Calculated properties

## Ac1 Co1 O3 in Pm-3m
r²SCAN+U results
volume: 12.1 Å³/atom

## cubic BaCl2 in Fm-3m
the RPA on two polymorphs results
correction by the RPA to the energy above the start: 0.0 meV per atom
energy above the start by the RPA: 0.0 meV per atom
lowering by the RPA of the energy above the start: 0.0 meV per atom

## MnPd4H in Amm2
r2SCAN results
largest atomic moment: 4.31 μB
magnetisation: 0.74 T
size of the spin polarisation at Fermi level: 28 %
lead of parallel spins over the best other order: 12 meV per magnetic atom

## B2 Cr1 Fe1 in Pmc21
PBEsol results
largest atomic moment: 1.35 μB
magnetisation: 0.67 T
size of the spin polarisation at Fermi level: 11 %
lead of parallel spins over the best other order: 18 meV per magnetic atom

## B1 O6 Sn2 V1 in P21/c
r²SCAN+rVV10 results
density: 5.53 g/cm³
energy above competing phases: 75 meV/atom
cohesive energy: 5.67 eV/atom
states at Fermi level: 0.16 per eV per atom

## Fe3 Li1 Mg2 Te6 in P-31m, double counting: fixed, bands: pbesol, kelvin: 600
PBEsol+DMFT at 600 K with a fixed double counting results
magnetic ions' share of the states at the poorer edge of the gap by DMFT, taken as 0 if there is no gap or a wide band sets it: 0.00 %
mean lasting moment of the Fe atoms by DMFT: 2.97 μB

## Hf2 Ir1 Mn1 in Fm-3m
r2SCAN results
net moment: 0.00 μB/atom

## ScAgC in F-43m
r2SCAN results
energy of formation: 0.06 eV/atom

## GeTaN3 in Pnma
r2SCAN results
density: 8.00 g/cm³
energy above competing phases: 62 meV/atom
cohesive energy: 5.93 eV/atom

## ordered Ba0.5Sr0.5CuO2 in P42/nnm
r²SCAN+U results
bulk modulus: 119 GPa

## Cr1 Mg3 Ru2 in I-4m2
r2SCAN results
computed band gap: 0.00 eV

## χ-WCo3, (10-10) facet
r2SCAN results
work function: 4.73 eV

## Rb1 Te2 Ti1 in C2/m
r2SCAN results
energy of formation: -1.06 eV/atom

## Mn2PtAl in I4/mmm
r2SCAN results
volume: 14.4 Å³/atom

## Mn2VI6 in Pnnm
r²SCAN+U+rVV10 results
volume: 32.9 Å³/atom

## Ca2 Cu1 Na1 S3 in R3m
AFQMC on cohesion (with the RPA's size correction) results
cohesive energy by AFQMC: 4.17 eV per atom
share of the cohesive energy that comes from correlation: 32 %